DFT results

According to DFT-r2SCAN, Ca2MgPd13Si2 (space group I4mm) has a theoretical density of 8.87 g cm⁻³, a decomposition energy (negative if stable) of 39 meV atom⁻¹, an atomisation energy per atom of 4.40 eV/atom and an electronic DOS g(E_F) of 0.30 per eV per atom.
At the DFT-HSE06 level, Al₂Te₃ (space group Cmc2₁, No. 36) shows a theoretical density of 4.43 g cm⁻³ and a decomposition energy (negative if stable) of 31 meV atom⁻¹. Experimentally, Al2Te3 (defect wurtzite) has a density of 4.5 g/cm³.
At the DFT-r2SCAN level, CoRh₂ (space group P-62m, No. 189) shows a theoretical density of 11.18 g cm⁻³, a decomposition energy (negative if stable) of 51 meV atom⁻¹, an atomisation energy per atom of 5.15 eV/atom and an electronic DOS g(E_F) of 0.97 per eV per atom.
At the r2SCANh level, B₁₅Cu₁₆PSe₃₁Si (space group P1, No. 1) shows a theoretical density of 5.62 g cm⁻³.
At the r2SCAN+rVV10 level, Co₃Ge₃KLa (space group P4/nmm, No. 129) shows a theoretical density of 6.27 g cm⁻³, a decomposition energy (negative if stable) of 105 meV atom⁻¹, an atomisation energy per atom of 4.35 eV/atom and an electronic DOS g(E_F) of 0.32 per eV per atom.
According to DFT-r2SCAN, CaLiMg₃N₄Y (space group P1, No. 1) has a theoretical density of 3.50 g cm⁻³, a decomposition energy (negative if stable) of 39 meV atom⁻¹ and an atomisation energy per atom of 4.28 eV/atom.
At the DFT-r2SCAN level, Zr3Si2 (space group P4/mbm) shows a theoretical density of 5.85 g cm⁻³, a decomposition energy (negative if stable) of -27 meV atom⁻¹, an atomisation energy per atom of 6.21 eV/atom and an electronic DOS g(E_F) of 0.76 per eV per atom. Measurements on Zr3Si2 (P4/mbm) find a density of 5.88 g/cm³ (U3Si2 type).
At the DFT-r2SCAN level, Ni₅O₈Pt (space group P4₃32, No. 212) shows a theoretical density of 7.23 g cm⁻³ and an atomisation energy per atom of 4.72 eV/atom.
At the DFT-HSE06 level, C₃₇Si₃₅ (space group P-4m2, No. 115) shows a theoretical density of 3.24 g cm⁻³ and a decomposition energy (negative if stable) of 46 meV atom⁻¹.
According to DFT-r2SCAN, B₃LiN₆Sr₄ (space group Im-3m, No. 229) has a theoretical density of 3.81 g cm⁻³, a decomposition energy (negative if stable) of -39 meV atom⁻¹ and an atomisation energy per atom of 5.28 eV/atom. As measured, B3LiN6Sr4 (Im-3m) has a density of 3.797 g/cm³ (cubic, X-ray density).
At the DFT-r2SCAN level, BiNa₃O₃ (space group I-43m, No. 217) shows a theoretical density of 4.89 g cm⁻³, a decomposition energy (negative if stable) of -78 meV atom⁻¹ and an atomisation energy per atom of 3.57 eV/atom.
At the r2SCAN+rVV10 level, CuHgInTe₃ (space group Cm, No. 8) shows a theoretical density of 6.70 g cm⁻³, a decomposition energy (negative if stable) of 4 meV atom⁻¹ and an atomisation energy per atom of 2.76 eV/atom.